Rb3SmEr2S6 (rubidium samarium erbium sulfide) (C2/m) by r2SCAN+rVV10 → E_f -2.17 eV/atom
EuSbF8 (P2_1/m) by r2SCAN → E_f -3.05 eV/atom
Ti-Ni-Pd compound TiNi2Pd3 (Cmmm) by r2SCAN → E_f -0.34 eV/atom
Cu6MnWSe8 (copper manganese tungsten selenide) (P-4m2) by r2SCAN → E_f -0.37 eV/atom
LiYZnP2 (lithium yttrium zinc phosphide) (P3m1) by r2SCAN → E_f -1.11 eV/atom
Li3Al2RhO6 (C2/m) by r2SCAN → E_f -2.46 eV/atom
C13H13N3O6 (P-1) by r2SCAN+rVV10 → E_f -0.22 eV/atom
Ni-Ag-Al compound Ni4AgAl5 (P4/mmm) by r2SCAN → E_f -0.55 eV/atom
Mn3Sn3Te2O16 (Cm) by r2SCAN+U → E_f -1.61 eV/atom
Sc3SnN (scandium tin nitride) (Pm-3m) by r2SCAN → E_f -1.29 eV/atom
Li3Gd(BO3)2 (P2_1/c) by r2SCAN → E_f -2.80 eV/atom
Zr2Pd2GaBi (I-42d) by r2SCAN → E_f -0.72 eV/atom